[HSE06 hybrid DFT] YZr₂N₃ (space group I4/mmm, tetragonal), biaxial ε_∥ = +1%, (001) plane: calculated VBM–CBM gap = 0.00 eV
[r2SCAN meta-GGA] Ni₇PdSi₄ (space group I4̄2m, tetragonal): minimum optical phonon frequency ω_min at the Γ point (imaginary modes negative) = 129.4 cm⁻¹
[r2SCAN meta-GGA] SrMg₂P₂ (space group I4/mmm, tetragonal): volume = 22.6 Å³ per atom
[DFT (PBEsol)] Lu2Co2Al (space group Immm): ΔE_f = -0.44 eV per atom
[HSE06 hybrid DFT] Cs₂ZnCl₄ (space group I4/mmm, tetragonal): ΔE_f = -1.77 eV per atom; vs measured: Cs2ZnCl4 (Pnma): formation enthalpy -1340.5 kJ/mol (298.2 K, solution calorimetry)
[r2SCAN meta-GGA] CaCu (space group Cmcm, orthorhombic), at the lattice parameters of SrCu: mean nearest-neighbor separation = 2.761 angstrom, mean Ca-site bond distance (CN = 6) = 3.207 angstrom
[MACE-MPA-0 (machine-learned potential)] K₂AgOBr (space group P4/mmm, tetragonal): B_0 = 24 GPa
[DFT-LDA] ordered MoSe₁.₅Te₀.₅ (space group P6̄m2, hexagonal) (remark: doubtful): electron band mass = 0.59 m₀
[PET-MAD-S 1.6+D3(BJ) (machine-learned potential)] ordered Sb₂STe₁.₅Se₀.₅ (space group Pm, monoclinic): ΔE_f = -0.24 eV per atom
[PET-MAD-S 1.6 (machine-learned potential)] ZnIn₃PTe₂Se₂ (space group P1, triclinic): B_0 = 33 GPa
[PET-OMat-S (machine-learned potential)] BaAuCd₃ (space group I4mm, tetragonal): ΔE_f = -0.41 eV per atom
[r2SCAN meta-GGA] Lu2AsO2 (space group I4/mmm): volume = 17.1 Å³ per atom
[DFT-LDA] Ti₆Zn₂C (space group P4/mmm, tetragonal) (remark: doubtful: it includes the strain energy of another functional's geometry): ΔE_f = -0.35 eV per atom
[r2SCAN meta-GGA] Hg₃Cd₃SeTe₅ (space group P3m1, trigonal): ρ = 6.661 g/cm^3, mean nearest-neighbor separation = 2.797 angstrom, lattice parameter a = 4.595 angstrom, c-axis length = 22.58 angstrom, mean Hg-site bond distance (CN = 4) = 2.818 angstrom
[HSE06 hybrid DFT] CsRb₂Ir₃O₆ (space group Cm, monoclinic): minimum optical phonon frequency ω_min at the Γ point (imaginary modes negative) = 73.23 cm⁻¹
[HSE06 hybrid DFT] GaBiS₄ (space group Cmmm, orthorhombic) (remark: without LO-TO splitting): highest-frequency Γ mode without LO–TO splitting = 360 cm⁻¹
[HSE06 hybrid DFT] Rb₂LiIrBr₆ (space group P3̄m1, trigonal): calculated VBM–CBM gap = 3.03 eV
[PBEsol+SOC] L21 MnCo₂Sn: density of states within about 0.2 eV of the Fermi energy = 0.334 states/eV per atom, highest spin magnetic moment among all atomic sites = 3.167 Bohr magnetons, maximum on-site orbital magnetic moment (absolute value) = 0.035 Bohr magnetons; vs measured: ordered moment 4 μB (L2_1, for Mn)
[r2SCAN meta-GGA] SrSnF₆ (space group R3̄m, rhombohedral): minimum optical phonon frequency ω_min at the Γ point (imaginary modes negative) = -67.82 cm⁻¹
[SevenNet-l3i5 (machine-learned potential)] Ga2SeSTe (space group Cc): minimum optical phonon frequency ω_min at the Γ point (imaginary modes negative) = 35.36 cm⁻¹
[r2SCAN meta-GGA] B₄N₂PAs (space group R3m, rhombohedral), uniaxial strain ε = +1.6% along [112̄0]: c-axis length = 28.98 angstrom, ρ = 3.944 g/cm^3, mean nearest-neighbor separation = 1.704 angstrom, shortest bond length from As to its first coordination sphere = 1.905 angstrom, d_max from As to its first coordination shell = 2.053 angstrom, mean transverse strain ε_trans = -0.332 %
[r2SCAN meta-GGA] Mg₅Zn (space group R32, rhombohedral): density of states within about 0.2 eV of the Fermi energy = 0.300 states/eV per atom, direction-averaged Drude plasma frequency = 6.480 eV, bare in-plane plasma frequency ω_p,ab = 6.157 eV, intraband plasma energy for polarisation parallel to the c axis = 7.082 eV, mean ρ_0 × λ over crystal directions = 12.63 10⁻¹⁶ Ω m², bulk resistivity × MFP, basal plane = 13.72 10⁻¹⁶ Ω m²
[DFT (PBEsol)] ordered Pt₂Ge₀.₅Si₀.₅ (space group P4/mmm, tetragonal): lattice parameter a = 3.934 angstrom, c-axis length = 6.159 angstrom, ρ = 15.35 g/cm^3, mean nearest-neighbor separation = 2.471 angstrom
[DFT (PBEsol)] RbRhS₂ (space group R3m, rhombohedral): elastic stiffness c13 = 40.83 GPa, elastic stiffness c33 = 103.1 GPa, elastic stiffness c44 = 31.87 GPa, Voigt-Reuss-Hill Poisson ratio ν_VRH = 0.280, longitudinal sound velocity v_l (polycrystalline) = 4.860 km s⁻¹, S-wave velocity of the polycrystalline material = 2.688 km s⁻¹